Simulation summary

At the r2SCAN+rVV10 level, the reaction MoF6 → MoF4* + F* + F* at a full inhibitor layer of acetylacetone (enol) (bound by Hacac → C5H7O2* + ½ H2; 3.3 per nm²) on bare Mo(110) surface (1.54 nm² periodic slab model) (remark: the inhibitors move aside, over an unknown barrier) shows a shortest reacting Mo–F bond distance in the transition-state structure, of 3 of 2.04 Å, a longest reacting Mo–F distance at the TS (of 3) of 3.19 Å and an interatomic distance of the reacting Mo–Mo pair in the TS geometry of 3.52 Å.